crystal; case; functional; remark; integrated IR absorption intensity per cell, polarised along the surface normal [km/mol]
otherwise H-covered Si(001)-2×1; "band of the Si-H stretch of SiH bonded to three Si (2 modes per cell) at the reacting site after the step Cl* + H* → HCl(g) (with one atom from each of two neighbouring top atoms that aren't dimerised (SiH-Cl and SiH-H); each site atom also has an outer H), 2.4 nm² cell"; DFT-PBEsol; "not checked against measurements; the product may have lower forms"; 27